Simulation summary

mTASK run on WAl, (001) film, about 12 Å thick ({100} on the underlying cubic axes), with Cu for the outermost Al finished: vacuum work function = 4.33 eV
PBEsol run on HfAg(001) surface (P4/nmm, no. 129), 19.6 Å film finished: vacuum work function = 4.27 eV
HSE06 run on ZrAu2Al2, (100) surface slab, about 8 Å thick, with Ga for the outermost Al (remark: doubtful: the cells may differ in a second way, such as a distortion that only some of them made, so their differences needn't come from the stated change) finished: vacuum work function = 4.28 eV
HSE06 run on Co4PdAl5(101) surface (P4/mmm, no. 123), 8.3 Å film (remark: doubtful) finished: vacuum work function = 4.09 eV
HSE06 run on YbIn3, (111) film, about 8 Å thick, with Sn for the outermost In (remark: doubtful) finished: vacuum work function = 3.96 eV
PBEsol run on Ca4Ag2Ga (R-3m), (10-11) surface, 13.1 Å film finished: vacuum work function = 2.75 eV
LDA run on TiPo (P63/mmc), (11-20) surface, 7.4 Å film finished: vacuum work function = 3.90 eV
rMS-RPBEl run on TiWCu(100) surface (P4/nmm, no. 129), 7.8 Å film finished: vacuum work function = 3.68 eV
optPBE-vdW run on HfNiSi3 (Cmmm), (100) surface, 7.7 Å film finished: vacuum work function = 4.69 eV
BLYP run on BaMg3La2 (P4/mmm), (110) surface, 11.3 Å film finished: vacuum work function = 1.74 eV
HSE06 run on SrAgAl2Si (Imm2), (100) surface, 6.3 Å film finished: vacuum work function = 3.79 eV
HSE06 run on V5Cr4Zn(110) surface (P4/mmm, no. 123), 8.2 Å film finished: vacuum work function = 4.89 eV
r2SCAN run on Pd2In(100) surface (Pnma, no. 62), 8.4 Å film finished: vacuum work function = 4.28 eV
HSE12s run on Ru4Ir4Ni(100) surface (I4/mmm, no. 139), 8.0 Å film finished: vacuum work function = 4.44 eV
r2SCAN run on ScPt5Zn4(110) surface (P4/mmm, no. 123), 8.2 Å film finished: vacuum work function = 4.45 eV
PBEsol run on CeScSi(001) surface (I4/mmm, no. 139), 7.8 Å film finished: vacuum work function = 2.36 eV